First-principles data

compound	method	energy relative to the initial configuration [eV]
BN: monolayer hexagonal BN with 2 O added, and 1 B and 2 N removed, structure 083fde	PBEsol	-2.38
SiO2: α-quartz with 1 B, 2 O and 1 H added, structure b17130	PBEsol	-0.13
Si: silicon with 1 Ni, 1 P and 2 H added, and 2 Si removed, structure b5b307	r²SCAN	-0.49
HfO2: the (−111) surface of monoclinic HfO2 with 4 H added and 1 O removed, structure 68fd56	PBEsol	-1.95
SiC: 4H-SiC with 1 C, 2 N and 1 P added, and 3 Si removed, structure c01bc8	PBEsol	-12.14
InP: the InP(110) surface with 2 O and 1 S added, structure c39dc3	PBEsol	-3.01
WSe2: monolayer WSe2 with 2 O added and 1 Se removed, structure 64de3f	PBEsol	-0.22
Al2O3: α-Al2O3 with 2 N added and 1 O removed, in charge state −2, structure 3e5bd8	r²SCAN	-0.05
GaN: GaN with 1 Mg and 1 Zn added, and 2 Ga and 1 N removed, structure 791cac	PBEsol	-0.94